clean Si(100)-p(2×2) with buckled dimers, band of the C-H stretch of CH3 bonded to N (one mode per cell) at the reacting site after the step Hf(NEtMe)4 → Hf(NEtMe)3* + NEtMe*, lateral cell size 1.2 nm² | r2SCAN+rVV10 (remark: not checked against measurements; this method's intensities are noisy on Si and Ge, and weak ones by twofold or more; the product may have lower forms) | absolute IR intensity A per cell (E-field perpendicular to the surface): 8.3 km/mol
α-cristobalite SiO2(101) with 4.9 NH2 per nm², band of the antisymmetric N-H stretch of NH2 bonded to Hf and Si (one mode per cell) at the reacting site after the step N-H* + HfCl4 → N-HfCl3* + HCl, 1.6 nm² cell | HSE06-D3(BJ) (remark: not checked against measurements; one of several forms of this termination; the product may have lower forms) | absolute IR intensity A per cell (E-field perpendicular to the surface): 11 km/mol